Calculated properties

β-Si$_{3}$N$_{4}$(0001) with 6.0 OH/nm² and 6.0 NH/nm², reaction Mo(PhEt)2 → Mo(PhEt)* + PhEt (Mo(PhEt)2 = bis(ethylbenzene)molybdenum), 1.50 nm² surface unit cell, gas-phase pressure of 10 Pa by transition-state theory on r²SCAN+rVV10 (remark: this method missed its lab check on sticking probabilities; a higher saddle may lie on the way; a lower path may exist; an upper limit; the final products' energy is unknown; the product isn't quite the equation's; the slab has a lower form; with estimated vibrations) → log10 of the net rate per site in s⁻¹ at 150 °C, ignoring competing reactions -17.6, log10 of the net rate per site in s⁻¹ at 250 °C, ignoring competing reactions -14.5, log10 of the net rate per site in s⁻¹ at 350 °C, ignoring competing reactions -12.4, log10 of the net rate per site in s⁻¹ at 450 °C, ignoring competing reactions -10.9
amorphous SiO2 with 4.1 OH per nm², reaction [C4H12NSi]* + RuCpEt(CO)2 → [C4H12NSi]Ru(C5H5)Et(CO)* + CO (RuCpEt(CO)2 = dicarbonyl(cyclopentadienyl)(ethyl)ruthenium) at a full inhibitor layer of bis(dimethylamino)dimethylsilane (bound by SiMe2(NMe2)2 + H* → SiC4H12N* + C2H7N; 2.1 per nm²), 1.45 nm² cell, gas at 10 Pa by transition-state theory on optB88-vdW//r²SCAN+rVV10 (remark: not checked against measurements; from a constrained structure, not a true saddle; one patch of a glass that a learned potential made; the slab has a lower form; with estimated vibrations) → log10 of the net rate per site in s⁻¹ at 150 °C, ignoring competing reactions -20.3, log10 of the net rate per site in s⁻¹ at 250 °C, ignoring competing reactions -16.7, log10 of the net rate per site in s⁻¹ at 350 °C, ignoring competing reactions -14.2
bare W(110) slab, reaction [C4H9S]* + HfCp(OMe)3 → OMe* + [C4H9S]Hf(C5H5)(OMe)2 (HfCp(OMe)3 = (cyclopentadienyl)trimethoxohafnium) at a full inhibitor layer of butanethiol (bound by BuSH → C4H9S* + ½ H2; 6.1 per nm²), 1.48 nm² surface unit cell, gas-phase pressure of 10 Pa by transition-state theory on r²SCAN+rVV10 (remark: not checked against measurements; an inhibitor lifts off the surface, over an unknown barrier; from a constrained structure, not a true saddle; the final products' energy is unknown; with estimated vibrations) → log10 of the net rate per site in s⁻¹ at 150 °C, ignoring competing reactions -82.6, log10 of the net rate per site in s⁻¹ at 250 °C, ignoring competing reactions -68.2, log10 of the net rate per site in s⁻¹ at 350 °C, ignoring competing reactions -58.4
bare Cu(111) slab, reaction Mo(PhEt)2 → Mo(PhEt)* + PhEt* (Mo(PhEt)2 = bis(ethylbenzene)molybdenum), 1.48 nm² surface unit cell, gas-phase pressure of 10 Pa by transition-state theory on rev-vdW-DF2//r²SCAN+rVV10 (remark: this method missed its lab check on sticking probabilities; a by-product's leaving isn't counted; a structure isn't fully relaxed; crowded by its periodic images; the adsorbed molecule is an ion; the path was followed in a higher electronic state; the product can fall back, so it assumes a further step that takes 1 s; the saddle covers only part of the step) → log10 of the net rate per site in s⁻¹ at 150 °C, ignoring competing reactions -5.1, log10 of the net rate per site in s⁻¹ at 250 °C, ignoring competing reactions -3.2, log10 of the net rate per site in s⁻¹ at 350 °C, ignoring competing reactions -4.2, log10 of the net rate per site in s⁻¹ at 450 °C, ignoring competing reactions -5.3
Si(100)-(2×1), with one Cl on each dimer atom, reaction Cl* + Si3H8 → SiH3* + SiH2(SiH3)Cl, 1.18 nm² cell, gas at 10 Pa by transition-state theory on rev-vdW-DF2//r²SCAN+rVV10 (remark: this method missed its lab check on sticking probabilities; a higher saddle may lie on the way; a lower path may exist; other bonds change too; the saddle covers only part of the step) → log10 of the net rate per site in s⁻¹ at 150 °C, ignoring competing reactions -17.7, log10 of the net rate per site in s⁻¹ at 250 °C, ignoring competing reactions -14.6, log10 of the net rate per site in s⁻¹ at 350 °C, ignoring competing reactions -12.5, log10 of the net rate per site in s⁻¹ at 450 °C, ignoring competing reactions -10.9
amorphous HfO$_{2}$ with 6.7 OH/nm², reaction O-H* + Hf(NMe2)4 → O-Hf(NMe2)3* + HNMe2 (Hf(NMe2)4 = tetrakis(dimethylamido)hafnium) at a full inhibitor layer of 1,2-ethanedithiol (bound by ethanedithiol + OH* → C2H5S2* + H2O; 3.3 per nm²), 1.19 nm² surface unit cell, gas-phase pressure of 10 Pa by transition-state theory on optB88-vdW//r²SCAN+rVV10 (remark: not checked against measurements; a surface atom is drawn up, over an unknown barrier; from a constrained structure, not a true saddle; one patch of a glass that a learned potential made; with estimated vibrations) → log10 of the net rate per site in s⁻¹ at 150 °C, ignoring competing reactions -13.5, log10 of the net rate per site in s⁻¹ at 250 °C, ignoring competing reactions -12.0, log10 of the net rate per site in s⁻¹ at 350 °C, ignoring competing reactions -10.9
bare Ru(0001) slab, reaction Co(CO)3(NO) → Co(CO)2(NO)* + CO* at a full inhibitor layer of (dimethylamino)trimethylsilane (bound by SiMe3(NMe2) → SiC5H14N* + ½ H2; 1.9 per nm²), 1.57 nm² surface unit cell, gas-phase pressure of 10 Pa by transition-state theory on r²SCAN+rVV10 (remark: not checked against measurements; from a constrained structure, not a true saddle; the inhibitors move aside, over an unknown barrier; the top may be a constrained point on the way into the layer; with estimated vibrations) → log10 of the net rate per site in s⁻¹ at 150 °C, ignoring competing reactions -3.4, log10 of the net rate per site in s⁻¹ at 250 °C, ignoring competing reactions -3.2, log10 of the net rate per site in s⁻¹ at 350 °C, ignoring competing reactions -3.0
bare Rh(111) slab, reaction MoO2Cl2 → MoOCl2* + O* at a full inhibitor layer of butanethiol (bound by BuSH → C4H9S* + ½ H2; 7.0 per nm²), 0.99 nm² surface unit cell, gas-phase pressure of 10 Pa by transition-state theory on rev-vdW-DF2//r²SCAN+rVV10 (remark: not checked against measurements; an inhibitor lifts off the surface, over an unknown barrier; from a constrained structure, not a true saddle; includes a rearrangement of the surface; its electronic state is in doubt; r2SCAN+rVV10's magnetism here may be an artefact; the final products' energy is unknown; the inhibitors move aside, over an unknown barrier; with estimated vibrations) → log10 of the net rate per site in s⁻¹ at 250 °C, ignoring competing reactions -49.4, log10 of the net rate per site in s⁻¹ at 400 °C, ignoring competing reactions -38.4, log10 of the net rate per site in s⁻¹ at 550 °C, ignoring competing reactions -31.4